cubic Mg6In2N (space group No. 225) by r²SCAN → average Bader volume of Mg 7.8 Å^3, average Bader volume of In 51.9 Å^3, average Bader volume of N 21.5 Å^3
triclinic Ni5Pt7 (space group No. 2) by r²SCAN → average Bader volume of Ni 10.2 Å^3, average Bader volume of Pt 16.1 Å^3
monoclinic TlH2PO4 (space group No. 14) by r²SCAN → average Bader volume of Tl 30.6 Å^3, average Bader volume of H 1.1 Å^3, average Bader volume of P 2.9 Å^3, average Bader volume of O 16.7 Å^3
tetragonal Mg30SnVO32 (space group No. 123) by r2SCAN+U → average Bader volume of Mg 4.5 Å^3, average Bader volume of Sn 14.8 Å^3, average Bader volume of V 9.5 Å^3, average Bader volume of O 14.2 Å^3